{"compound": "Cl3 Li1 N3 Na2 Sc3", "space_group": "Cm, no. 8", "method": "GGA-PBEsol", "formation energy [eV/atom]": -1.63}